compound & symmetry & case & theory & remark & defect formation enthalpy ΔH$_f$ [eV] \\
\hline
GeSi$_7$Ta$_2$W$_2$ & No. 44 & neutral silicon monovacancy ($\mathrm{V_{Si}}$) (site 4 of 7), 24-atom host supercell, chemical potentials taken from the elemental phases & DFT-LDA & doubtful: it includes the strain energy of another functional's geometry & 3.45 \\